DFT results

| crystal | space group | case | method | remark | result |
|---|---|---|---|---|---|
| MoSi2 | I4/mmm | Si vacancy | DFT (PBEsol) | the same calculation in r2SCAN missed its lab check on diffusion in compounds; may not be converged with the cell's size | basal-plane diffusion activation energy Q, E_f + E_m, stoichiometric composition at 300 °C 2.95 eV; defect formation energy plus migration barrier along the c axis, stoichiometric crystal at 300 °C 3.54 eV |
| WSi2 | I4/mmm, No. 139 | W on Si's site paired with one Si vacancy | RPBE | the same calculation in r2SCAN missed its lab check on diffusion in compounds; a lower path may exist; uses lower magnetic states in which it wasn't relaxed; may not be converged with the cell's size | defect formation energy plus migration barrier along the c axis, stoichiometric crystal at 300 °C 7.90 eV |